When CoCrO(PO₄) (Pnma) is calculated with r2SCAN+U, the magnetic moment is 0.00 μB per atom.